Simulation summary

1. hexagonal ordered In₀.₅Ga₀.₅S [No. 187]: GW (G0W0@PBE) calculated minimum direct band gap 1.945 eV